sodium niobium oxide [R3c, #161] | r²SCAN+rVV10 | highest vibration at Γ, without the longitudinal shift: 921 cm⁻¹ | strongest Raman line between 120 and 400 cm⁻¹: 263 cm⁻¹ | scattering efficiency of the strongest Raman line between 120 and 400 cm⁻¹: 1377.3 10⁻⁹ per cm and steradian | scattering efficiency of all the Raman lines between 120 and 400 cm⁻¹, longitudinal ones aside: 4841.6 10⁻⁹ per cm and steradian | share of the strongest Raman line between 120 and 400 cm⁻¹ in the spectrum's area: 17 %
silver lanthanum molybdate [I-4, #82] | r2SCAN meta-GGA | highest vibration at Γ, without the longitudinal shift: 892 cm⁻¹ | strongest Raman line between 120 and 400 cm⁻¹: 312 cm⁻¹ | scattering efficiency of the strongest Raman line between 120 and 400 cm⁻¹: 337.5 10⁻⁹ per cm and steradian | scattering efficiency of all the Raman lines between 120 and 400 cm⁻¹, longitudinal ones aside: 963.9 10⁻⁹ per cm and steradian | share of the strongest Raman line between 120 and 400 cm⁻¹ in the spectrum's area: 12 %
cotunnite-type SnCl2 [Pnma] | r²SCAN+rVV10 | highest vibration at Γ, without the longitudinal shift: 254 cm⁻¹ | strongest Raman line between 120 and 400 cm⁻¹: 202 cm⁻¹ | scattering efficiency of the strongest Raman line between 120 and 400 cm⁻¹: 634.5 10⁻⁹ per cm and steradian | scattering efficiency of all the Raman lines between 120 and 400 cm⁻¹, longitudinal ones aside: 1590.1 10⁻⁹ per cm and steradian | share of the strongest Raman line between 120 and 400 cm⁻¹ in the spectrum's area: 27 %
KSbO2 [C2/c] | r2SCAN meta-GGA | highest vibration at Γ, without the longitudinal shift: 613 cm⁻¹ | frequency of the strongest infrared line: 274 cm⁻¹ | share of the strongest infrared line in the strength of all: 54 % | strength of the strongest infrared line: 1162 km/mol per formula unit | strength per volume of all the infrared lines: 28.48 km/mol per Å³
Li8SrAg [R-3m] | r2SCAN meta-GGA | highest vibration at Γ, without the longitudinal shift: 350 cm⁻¹ | lowest optical vibration: 43 cm⁻¹ | frequency of Sr in step with its own copies: 66 cm⁻¹
ZrPO3N [Ima2] | r²SCAN+rVV10 | highest vibration at Γ, without the longitudinal shift: 1132 cm⁻¹ | strongest Raman line between 120 and 400 cm⁻¹: 336 cm⁻¹ | scattering efficiency of the strongest Raman line between 120 and 400 cm⁻¹: 60.2 10⁻⁹ per cm and steradian | scattering efficiency of all the Raman lines between 120 and 400 cm⁻¹, longitudinal ones aside: 218.2 10⁻⁹ per cm and steradian | share of the strongest Raman line between 120 and 400 cm⁻¹ in the spectrum's area: 9 %
Hf3ZrH4 [Cmmm] | r2SCAN meta-GGA | highest vibration at Γ, without the longitudinal shift: 1353 cm⁻¹ | lowest optical vibration: 97 cm⁻¹ | frequency of H in step with its own copies: 1275 cm⁻¹
CuBe2Ta3N3 [P3m1, #156] | r2SCAN meta-GGA | highest vibration at Γ, without the longitudinal shift: 767 cm⁻¹ | lowest optical vibration: 65 cm⁻¹ | root-mean-square frequency of the vibrations: 420 cm⁻¹